HfMoS4 (hafnium molybdenum sulfide) (P-6m2)
functional: LDA+SOC
remark: doubtful
density of states within about 0.2 eV of the Fermi level: 0.135 states/eV per atom